Task: estimate the RPBE result for a single Cu adatom at a B step (with a triangular microfacet) of Au(111) (remark: the same calculation in r2SCAN+rVV10 missed its lab check on barriers).
Answer: Ed on the upper terrace (hop mechanism) 0.090 eV, step-edge diffusion barrier (hopping along the step's foot) 0.176 eV, activation energy for hopping down over the step edge, starting at the upper edge 0.332 eV, EES (hopping), descent saddle relative to terrace saddle 0.149 eV, Ea for step descent by exchange (initial state at the upper step edge) 0.193 eV and Ehrlich–Schwöbel barrier via atomic exchange (saddle-point energy at the step minus that on the terrace) 0.010 eV

Q: What does r²SCAN+rVV10 give for a single Ru adatom at an A step (with a square microfacet) of fcc Co(111) (remark: this method missed its lab check on barriers)?
A: The Ed on the upper terrace (hop mechanism) is 0.035 eV, the step-edge diffusion barrier (hopping along the step's foot) is 0.231 eV, the activation energy for hopping down over the step edge, starting at the upper edge is 1.261 eV, the EES (hopping), descent saddle relative to terrace saddle is 1.226 eV, the Ea for step descent by exchange (initial state at the upper step edge) is 0.443 eV and the Ehrlich–Schwöbel barrier via atomic exchange (saddle-point energy at the step minus that on the terrace) is 0.407 eV.

Q: What does RPBE give for a single Pt adatom at a B step (with a triangular microfacet) of Cu(111) (remark: the same calculation in r2SCAN+rVV10 missed its lab check on barriers; the adatom is metastable, as it's lower once it enters or rearranges the surface)?
A: The Ed on the upper terrace (hop mechanism) is 0.035 eV, the step-edge diffusion barrier (hopping along the step's foot) is 0.481 eV, the activation energy for hopping down over the step edge, starting at the upper edge is 0.804 eV, the EES (hopping), descent saddle relative to terrace saddle is 0.640 eV, the Ea for step descent by exchange (initial state at the upper step edge) is 0.031 eV and the Ehrlich–Schwöbel barrier via atomic exchange (saddle-point energy at the step minus that on the terrace) is -0.133 eV.

Q: What does r²SCAN+rVV10 give for a single Cu adatom at a close-packed step of Ir(100) (remark: this method missed its lab check on barriers)?
A: The Ed on the upper terrace (hop mechanism) is 0.724 eV, the step-edge diffusion barrier (hopping along the step's foot) is 0.613 eV, the activation energy for hopping down over the step edge, starting at the upper edge is 0.964 eV and the EES (hopping), descent saddle relative to terrace saddle is 0.245 eV.

Q: What does RPBE give for an adsorbed Ir monomer at a type-B step (triangular microfacet) on Ru(0001) (remark: the same calculation in r2SCAN+rVV10 missed its lab check on barriers)?
A: The Ed on the upper terrace (hop mechanism) is 0.576 eV, the step-edge diffusion barrier (hopping along the step's foot) is 0.729 eV, the activation energy for hopping down over the step edge, starting at the upper edge is 0.375 eV, the EES (hopping), descent saddle relative to terrace saddle is 0.008 eV, the Ea for step descent by exchange (initial state at the upper step edge) is 0.554 eV and the Ehrlich–Schwöbel barrier via atomic exchange (saddle-point energy at the step minus that on the terrace) is 0.187 eV.

Q: What does RPBE give for a single Mo adatom at a close-packed step, with Zn in every second site of its edge, of Mo(110) (remark: the same calculation in r2SCAN+rVV10 missed its lab check on barriers; the adatom is metastable, as it's lower once it enters or rearranges the surface; the added element's arrangement is assumed)?
A: The Ed on the upper terrace (hop mechanism) is 0.572 eV, the step-edge diffusion barrier (hopping along the step's foot) is 0.700 eV, the activation energy for hopping down over the step edge, starting at the upper edge is 2.019 eV, the EES (hopping), descent saddle relative to terrace saddle is 1.899 eV, the Ea for step descent by exchange (initial state at the upper step edge) is 0.561 eV and the Ehrlich–Schwöbel barrier via atomic exchange (saddle-point energy at the step minus that on the terrace) is 0.440 eV.

Q: What does r²SCAN+rVV10 give for a single Rh adatom at an Al-substituted A-type step of Rh(111), with every second edge atom replaced by Al (remark: this method missed its lab check on barriers; the slab's magnetism may be an artefact; the added element's arrangement is assumed)?
A: The Ed on the upper terrace (hop mechanism) is 0.138 eV, the step-edge diffusion barrier (hopping along the step's foot) is 0.804 eV, the activation energy for hopping down over the step edge, starting at the upper edge is 0.803 eV, the EES (hopping), descent saddle relative to terrace saddle is 0.426 eV, the Ea for step descent by exchange (initial state at the upper step edge) is 0.242 eV and the Ehrlich–Schwöbel barrier via atomic exchange (saddle-point energy at the step minus that on the terrace) is -0.136 eV.

Q: What does GGA-PBEsol give for a single Pt adatom at an A step (with a square microfacet) of Pt(111) (remark: the same calculation in r2SCAN+rVV10 missed its lab check on barriers)?
A: The Ed on the upper terrace (hop mechanism) is 0.282 eV, the step-edge diffusion barrier (hopping along the step's foot) is 0.908 eV, the activation energy for hopping down over the step edge, starting at the upper edge is 0.461 eV, the EES (hopping), descent saddle relative to terrace saddle is -0.085 eV, the Ea for step descent by exchange (initial state at the upper step edge) is 0.350 eV and the Ehrlich–Schwöbel barrier via atomic exchange (saddle-point energy at the step minus that on the terrace) is -0.196 eV.